First-principles data

Crystal	Symmetry	Case	Method	Remark	Result
cubic Sc2O3	-	chlorine substitutional on oxygen, in the growth that favours it most	r²SCAN with HSE06 band edges	-	E_f(q = +1, EF = E_VBM) -2.42 eV; E_f(q = 0, EF = E_VBM) 2.47 eV; E_f(q = -1, EF = E_VBM) 7.65 eV
bixbyite Y2O3	-	silicon-vacancy pair (Si_{Y}–V_{Y})	PBE0	the host may rearrange around Si_Y–v_Y(+1)	E_bind (energy released on pairing) for (Si_{Y}-V_{Y})^{•} formed from Si_{Y}^{•} + V_{Y}^{×} 1.37 eV
NbTaC(001) slab	C2/m	outermost layer Nb, subsurface Nb	r2SCAN	-	work function Φ 4.30 eV
SnFeCu2S4(001) slab	P-42m	outermost layer half a layer of Cu, subsurface 2 S	r2SCAN	-	surface formation energy 0.43 J/m^2
Nb3B3C(110) slab	Cmcm	outermost layer Nb, subsurface Nb and C	r2SCAN	-	surface formation energy 3.47 J/m^2
2H-AlN	-	carbon-lithium pair (C_{N}–Li_{Al})	HSE06	C_N–Li_Al can rearrange into a lower defect	E_bind (energy released on pairing) for Fermi level in the middle of the gap -0.41 eV; E_bind (energy released on pairing) for Fermi level at the conduction band minimum -1.63 eV; E_bind (energy released on pairing) for neutral defects 1.14 eV
Sc0.5Zr0.5N	Fm-3m	disordered solid solution	r2SCAN	Its Zr was calculated without spin, though such an ion may have a moment. In our three tests the state with spin was the lower, so these values may be a wrong state's	heat of mixing -39.3 meV per atom; interaction parameter Ω -0.315 eV per shared site; density 5.83 g/cm^3; deviation from Vegard's law, (V − V_Vegard)/V_Vegard -0.1 %
MnMgY2O6(111) slab	C2/m	outermost layer O, subsurface O and O	r²SCAN+U	-	perpendicular relaxation of the outermost oxygen atoms away from the slab's central plane -0.22 Å
RbPt2S3	R-3m	P on S's site	r²SCAN with HSE06 band edges	-	N_unpaired (q = +1) 0.00; N_unpaired (q = 0) 1; N_unpaired (q = -1) 0.00
Ni3La3Si7(011) slab	Amm2	outermost layer half a layer of La, subsurface Si, Ni, Si, La, Si and Si and, on the other side, outermost layer half a layer of La, subsurface Si, Ni, Si, La, Si and Ni	r2SCAN	-	avg. surface energy γs 1.37 J/m^2; directionally averaged mean tensile surface stress f 1.7 N/m
zinc-blende Si0.5Ge0.5	F-43m	vacancy-oxygen pair (V_{Ge}–O_{i}), an ordered alloy	HSE06	v_Ge–O_i can rearrange into a lower defect	magnetic moment (q = 0) 0 μB
alpha-AgGaO2	R-3m	Ga on Ag's site	r²SCAN with HSE06 band edges	further charges may be stable	N_unpaired (q = +2) 0.00; N_unpaired (q = +1) 1; N_unpaired (q = 0) 0.00
Zn4Cu2Sr9O14	C2/m	lithium substitutional on zinc, site 4i at 0.39 0 0.8	r²SCAN with HSE06 band edges	further charges may be stable	acceptor ionization energy (0/1-) 0.89 eV; (0/1-) thermodynamic transition level below the conduction band edge 2.75 eV
AgIr(SO4)2	C2/m	Ir on Ag's site	DD-RSH-CAM	further charges may be stable	(2+/1+) thermodynamic transition level above the valence band edge 0.80 eV; (2+/1+) thermodynamic transition level below the conduction band edge 5.07 eV; (1+/0) thermodynamic transition level above the valence band edge 2.65 eV; donor ionization energy (1+/0) 3.23 eV
RbTmO2	R-3m	N on O's site	HSE06	4f levels left out	(2+/1+) thermodynamic transition level above the valence band edge 0.88 eV; (2+/1+) thermodynamic transition level below the conduction band edge 4.28 eV; (1+/0) thermodynamic transition level above the valence band edge 1.33 eV; donor ionization energy (1+/0) 3.82 eV; acceptor ionization energy (0/1-) 2.45 eV; (0/1-) thermodynamic transition level below the conduction band edge 2.71 eV
CuSr2O3	Immm	strontium vacancy migration, ion charge: 2, path: the easiest that leads in all three directions	r²SCAN on a learned potential's paths	-	Em (3D) 2.44 eV
alpha-quartz SiO2	-	aluminum-carbon pair (Al_{Si}–C_{Si})	HSE06	shallow levels aren't counted	highest stable charge state 1 e; lowest stable net charge -1 e
Zn4O9As2	P2_1/c	antisite zinc on the arsenic sublattice, site 4e at 0.34 0.5 0.73	r²SCAN with HSE06 band edges	-	N_unpaired (q = +2) 1; N_unpaired (q = +1) 0.00; N_unpaired (q = 0) 1; N_unpaired (q = -1) 0.00; N_unpaired (q = -2) 1; N_unpaired (q = -3) 0.00
Co2P3O10	P-1	(01-1) surface, ending in O over Co2O3, from the bulk band edges	r²SCAN+U	-	EA 6.48 eV
ZrAc2Cs2Se6	C2/m	-	r²SCAN+rVV10	-	ΔE_hull 68 meV per atom; cohesive energy of the solid 4.77 eV per atom; density 5.16 g/cm^3; ΔEf with SOC -1.916 eV per atom
PdSr2(001) slab	Pnma	outermost layer Sr, subsurface Pd, Sr and Sr	r2SCAN	-	surface formation energy 0.38 J/m^2
InAl3As4	P-43m	V on In's site, in the growth that favours it most	r²SCAN with HSE06 band edges	-	E_f(q = +2, EF = E_VBM) 1.58 eV; E_f(q = +1, EF = E_VBM) 1.26 eV; E_f(q = 0, EF = E_VBM) 1.27 eV; E_f(q = -1, EF = E_VBM) 2.97 eV; E_f(q = -2, EF = E_VBM) 5.59 eV
ferroelectric orthorhombic HfO2	-	tantalum substitutional on hafnium	HSE06	-	magnetic moment (q = +1) 0 μB; magnetic moment (q = 0) 1 μB; magnetic moment (q = -1) 2 μB
SnMg2GeP4	I-4	antimony substitutional on tin, in the growth that favours it most	r²SCAN with HSE06 band edges	-	formation energy for EF in the middle of the band gap 1.08 eV
In2O3	-	Ar migration by the interstitial mechanism, bixbyite, charge 0	HSE06	r2SCAN's value in the smaller cell, where this and the later corrections are taken, differs from the larger cell's by 0.27 eV; this method missed its lab check	migration energy barrier for 3D percolation 2.48 eV
Rh4Sc3Ca(01-12) slab	R-3m	outermost layer half a layer of Sc, subsurface 2 Rh	r2SCAN	-	perpendicular relaxation of the outermost scandium atoms away from the slab's central plane -0.20 Å
bulk 2H-WSe2	-	zinc diffusing interstitially, q=+2	r2SCAN	-	migration energy in the (0 0 1) plane 0.55 eV
C20H44Li2N4	P-1	O on N's site, site 2i at 0.11 0.59 0.21	r²SCAN+rVV10 with HSE06 band edges	-	N_unpaired (q = +1) 0.00; N_unpaired (q = 0) 1; N_unpaired (q = -1) 0.00
Cu2HfIn	Fm-3m	neutral Hf vacancy, Hf-rich	r2SCAN	-	formation energy without structural relaxation 1.36 eV; net magnetic moment change Δμ 0.0 μB
VNa5O5(100) slab	Pbcm	outermost layer half a layer of Na2O2, subsurface 2 O	r2SCAN	-	perpendicular relaxation of the outermost oxygen atoms away from the slab's central plane -0.26 Å; perpendicular relaxation of the outermost sodium atoms away from the slab's central plane -0.28 Å
La4Si2O7Se3	I4_1/amd	zirconium substitutional on lanthanum, site 16h at 0 0.01 0.33	r²SCAN with HSE06 band edges	-	emission FWHM at 300 K for hole capture in charge state 0 0.47 eV
OsCoSr2O6(101) slab	I4/m	outermost layer Co, subsurface O	r2SCAN	-	work function Φ 3.68 eV